First-principles data

At the LDA level, Al4PN3 (Pm-3m) shows a ΔEf of -0.78 eV/atom.
According to r2SCAN, Al6PSb5 (Pmm2, orthorhombic) has a ΔEf of -0.32 eV/atom.
According to BLYP, La2NiZnSi2 (Pmm2) (remark: doubtful: it includes the strain energy of another functional's geometry) has a ΔEf of -0.63 eV/atom.
At the r2SCAN level, the magnesium cadmium zinc telluride MgCd5ZnTe7 (R3m, rhombohedral) shows a ΔEf of -0.63 eV/atom.
According to LDA, intermetallic BaPdZnAl (R3m, rhombohedral) has a ΔEf of -0.48 eV/atom.
At the HSE06 level, ordered Cd0.5Hg0.5Se0.25Te0.75 (P3m1, trigonal) shows a ΔEf of -0.43 eV/atom.
At the LDA level, Ga2S3 (Cmc21) shows a ΔEf of -0.73 eV/atom. When Ga2S3 (Cc) is measured, the formation enthalpy is -122.8 kcal/mol, or -1.065 eV/atom (298 K).
According to RPA@r²SCAN, intermetallic TaRhRu (P63/mmc, hexagonal) has a ΔEf of -0.38 eV/atom.
According to r2SCAN, ScNiZn4 (P-6m2) has a ΔEf of -0.32 eV/atom.
At the optPBE-vdW level, the sodium silver chloride Na4AgCl5 (R-3m, rhombohedral) shows a ΔEf of -1.76 eV/atom.
According to rMS-RPBEl, the niobium vanadium ruthenium carbide NbVRuC (P-3m1, trigonal) (remark: doubtful: it includes the strain energy of another functional's geometry) has a ΔEf of -0.34 eV/atom.
At the HSE06 level, Ga2CuLiSe3S (P1, triclinic) shows a ΔEf of -0.86 eV/atom.